formula & space group & system & functional & remark & result \\
\hline
hydrogenation of the surface acac ligand to Hacac* by N$_2$H$_4$*, leaving NH$_2$NH*, on Rh(211) & - & Hacac: acetylacetone (enol), acac: acetylacetonate & rev-vdW-DF2 & this method missed its lab check; a lower minimum lies just before the saddle & E$_a$ relative to separately adsorbed reactants 0.41 eV \\
surface reaction CH$_3$C(O)NC_ads → CH$_3$CO_ads + CN_ads over Ru(0001) & - & - & rev-vdW-DF2 & this method missed its lab check & activation energy from the adsorbed reactant 0.93 eV \\
TiN(111) + 1 ML O (next-layer N sites) + 1/3 ML H (on O) & - & reaction O-H* + MoCp2H2 → O-MoH(C5H5)2* + H2 (MoCp2H2 = bis(cyclopentadienyl)dihydridomolybdenum), lateral cell area 0.93 nm², under 10 Pa of gas & transition-state theory on rev-vdW-DF2//r2SCAN+rVV10 & this method missed its lab check on sticking probabilities; from a constrained structure, not a true saddle; with estimated vibrations & log10 of the net rate per site in s⁻¹ at 150 °C, for this reaction in the absence of competing ones -5.9; log10 of the net rate per site in s⁻¹ at 250 °C, for this reaction in the absence of competing ones -4.9; log10 of the net rate per site in s⁻¹ at 350 °C, for this reaction in the absence of competing ones -4.2; log10 of the net rate per site in s⁻¹ at 450 °C, for this reaction in the absence of competing ones -3.7 \\
InGaZnO$_4$ & P2/m & point defect W$_\text{In}$, Ga and Zn ordered in rows, charge +3, on the In site with 6 O at 2.15 to 2.21 Å, atom: W with 6 O at 1.87 to 2.04 Å, part of the defect & HSE06 ΔSCF on r2SCAN geometries & such values missed their lab check, which had only other elements & W 4f BE shift referenced to the tungsten-on-gallium defect with charge +3 -0.35 eV \\